Simulation summary

compound  case  method  remark  E<sub>des</sub> of the gaseous product [eV]
β-Si<sub>3</sub>N<sub>4</sub>(0001) at surface densities of 6.0 F nm⁻² and 6.0 NH nm⁻²  etch step (*N)2(*NH)SiF + HF(g) + HF(g) → (*N)(*NH)SiF2 + *NH + HF(g) (HF breaking the Si-N back bond (to *N), with a second HF as the proton's relay), cell area 1.50 nm²  HSE06-D3(BJ)//r2SCAN+rVV10 with a CCSD(T) cluster correction  not checked against measurements; a better way to the gas may need less; the product has a lower form  0.28
slab of Si(111) whose top-layer atoms are each capped with one H  etch step (*Si)SiI3 + HI(g) → *SiH + SiI4(g) (HI breaking the last Si-Si back bond; once the site has reacted with 2 HI), cell area 1.15 nm²  HSE06-D3(BJ)//r2SCAN+rVV10 with a ωB97M-V cluster correction  not checked against measurements; a better way to the gas may need less; may include the relief of strain in an etched pit; other bonds change too; the product probably lies well above its usual form  0.75